First-principles data

tetragonal Cd$_4$MnTe$_4$Se [No. 82] by r²SCAN+rVV10 => electron density of states mass 0.15 m_e, effective density of conduction states at 300 K 1.4e+18 per cm³, distance to the next conduction band of its spin 0.76 eV, hole mass 0.98 m_e, hole density of states mass 2.4 m_e, effective density of valence states at 300 K 9.3e+19 per cm³
orthorhombic LiCrGeO$_4$ [No. 74] by r²SCAN+U => electron density of states mass 0.62 m_e, effective density of conduction states at 300 K 1.2e+19 per cm³, distance to the next conduction band of its spin 0.62 eV, hole mass 3.7 m_e, hole density of states mass 8.6 m_e, effective density of valence states at 300 K 6.3e+20 per cm³
orthorhombic PbCrO$_4$ [No. 62] by r²SCAN => electron density of states mass 1.3 m_e, effective density of conduction states at 300 K 3.8e+19 per cm³, distance to the next conduction band 0.14 eV, hole mass 2.4 m_e, hole density of states mass 6.8 m_e, effective density of valence states at 300 K 4.5e+20 per cm³
rhombohedral CaLa$_2$VO$_6$ [No. 148] by r²SCAN+U => electron density of states mass 8.3 m_e, effective density of conduction states at 300 K 6e+20 per cm³, distance to the next conduction band of its spin 0.00 eV, distance to the conduction bottom of the other spin 0.67 eV, hole mass 21 m_e, hole density of states mass 19 m_e
monoclinic K$_2$Sb$_4$O$_{11}$ [No. 12] by r²SCAN => electron density of states mass 0.40 m_e, effective density of conduction states at 300 K 6.4e+18 per cm³, distance to the next conduction band 1.55 eV, hole mass 11 m_e, hole density of states mass 14 m_e, effective density of valence states at 300 K 1.3e+21 per cm³
monoclinic RbGdSiSe$_4$ [No. 4] by r²SCAN+rVV10 => electron density of states mass 43 m_e, effective density of conduction states at 300 K 7.1e+21 per cm³, distance to the next conduction band of its spin 0.00 eV, hole mass 0.92 m_e, hole density of states mass 2.2 m_e, effective density of valence states at 300 K 8.4e+19 per cm³
triclinic C$_8$H$_{12}$FN$_7$O$_3$ [No. 2] by r²SCAN+rVV10 => electron density of states mass 8.1 m_e, effective density of conduction states at 300 K 5.7e+20 per cm³, distance to the next conduction band 0.00 eV, hole mass 14 m_e, hole density of states mass 11 m_e, effective density of valence states at 300 K 9e+20 per cm³
KTlMnF6 [P-31c] by r²SCAN+U => electron density of states mass 0.59 m_e, effective density of conduction states at 300 K 1.2e+19 per cm³, distance to the next conduction band of its spin 0.30 eV, distance to the conduction bottom of the other spin 0.07 eV, hole mass 42 m_e, hole density of states mass 20 m_e
post-perovskite MgGeO$_3$ by r²SCAN => electron density of states mass 0.32 m_e, effective density of conduction states at 300 K 4.5e+18 per cm³, distance to the next conduction band 2.87 eV, hole mass 2.0 m_e, hole density of states mass 3.8 m_e, effective density of valence states at 300 K 1.8e+20 per cm³
tetragonal Na$_3$FeH$_7$ [No. 136] by r²SCAN => electron density of states mass 1.7 m_e, effective density of conduction states at 300 K 5.7e+19 per cm³, distance to the next conduction band 0.20 eV, hole mass 43 m_e, hole density of states mass 34 m_e, effective density of valence states at 300 K 5e+21 per cm³
monoclinic Rb$_2$Na$_2$BaF$_7$ [No. 12] by r²SCAN => electron density of states mass 18 m_e, effective density of conduction states at 300 K 1.9e+21 per cm³, hole mass 7.7 m_e, hole density of states mass 18 m_e, effective density of valence states at 300 K 2e+21 per cm³, distance to the next valence band of its spin 0.00 eV
Rb2BiNpSe4 [P2/m] by r²SCAN+rVV10 => electron density of states mass 0.59 m_e, effective density of conduction states at 300 K 1.1e+19 per cm³, distance to the next conduction band of its spin 0.11 eV, hole mass 16 m_e, hole density of states mass 19 m_e, effective density of valence states at 300 K 2.1e+21 per cm³
Hg2Sb2O7 [Fd-3m] by r²SCAN => electron density of states mass 0.18 m_e, effective density of conduction states at 300 K 1.8e+18 per cm³, distance to the next conduction band 2.41 eV, hole mass 3.6 m_e, hole density of states mass 18 m_e, effective density of valence states at 300 K 1.9e+21 per cm³
triclinic MnIn$_2$GaO$_6$ [No. 1] by r²SCAN+U => electron density of states mass 17 m_e, effective density of conduction states at 300 K 1.7e+21 per cm³, distance to the next conduction band of its spin 0.48 eV, hole mass 3.8 m_e, hole density of states mass 4.3 m_e, effective density of valence states at 300 K 2.3e+20 per cm³
triclinic C$_{14}$H$_{20}$MnN$_2$O$_{14}$ [No. 2] by r²SCAN+U+rVV10 => electron density of states mass 15 m_e, effective density of conduction states at 300 K 1.5e+21 per cm³, distance to the next conduction band of its spin 0.06 eV, distance to the conduction bottom of the other spin 0.00 eV, hole density of states mass 13 m_e, effective density of valence states at 300 K 1.2e+21 per cm³
Fr₃RhCl₆ [C2/m, No. 12] by r²SCAN+rVV10 => electron density of states mass 2.8 m_e, effective density of conduction states at 300 K 1.2e+20 per cm³, distance to the next conduction band 0.05 eV, hole mass 17 m_e, hole density of states mass 23 m_e, effective density of valence states at 300 K 2.8e+21 per cm³